the CuPd₂Zr(100) surface (Pmmn) (4.6 Å film) was studied in rev-vdW-DF2, where its calculated band gap equals 0.00 eV.

the ordered Zr₀.₅Ti₀.₅B₂(112̄0) surface (P6/mmm) (7.7 Å film) was studied in GAM, where its work function equals 3.97 eV.

Within HSE06, the Sn₃RuY(100) surface (I4mm) (4.7 Å film) is found to have a calculated band gap of 0.00 eV.

Within PBEsol, CaSr₅SeTe₅ (Cm) is found to have a volume of 34.3 Å³/atom.

A neutral Ge-site vacancy (V_Ge) (site 4 of 8) in ordered GeS₀.₁₂₅Se₀.₇₅Te₀.₁₂₅ (P1) (32-atom cell) was studied in PBEsol, where its mean outward shift of the defect site's first shell of neighbours equals 0.023 Å and its largest shift of a host atom equals 0.317 Å.

Within r2SCAN+SOC, the Zn₂AgLa(110) surface (Fm3̄m) (7.2 Å film) is found to have a density of states within about 0.2 eV of the Fermi level of 0.823 states/eV per atom.

Within PBEsol, a neutral Ga-on-Mg antisite in MgGa12 (Im-3) (52-atom cell) (remark: doubtful: the cell's symmetry or starting geometry may have kept it from a lower structure) is found to have a mean outward shift of the defect site's first shell of neighbours of -0.006 Å and a largest shift of a host atom of 0.009 Å.

Rh₂LaP₂ (P4/nmm) was studied in AM05, where its density of states within about 0.4 eV of the Fermi level equals 0.541 states/eV per atom.

Within PBEsol, MoSc₂CaO₆ (R3) is found to have a largest spin moment on one atom of 1.153 μB.

Within LDA, a Nb-for-In substitution (Nb_In) in InAs (25% Nb) is found to have a net spin moment of the cell of 0.000 μB and a largest spin moment on one atom of 0.000 μB.

A neutral La-site vacancy (V_La) (next to 6 Se) in ordered La₂S₀.₅Se₂.₅ (Immm) (30-atom cell, from the pure elements) was studied in optB88-vdW (remark: doubtful: it includes the strain energy of another functional's geometry), where its defect formation energy equals 8.66 eV.

Within r2SCAN, Y4Ni2SnGe4 (P-1) is found to have a density of states within about 0.4 eV of the Fermi level of 0.428 states/eV per atom.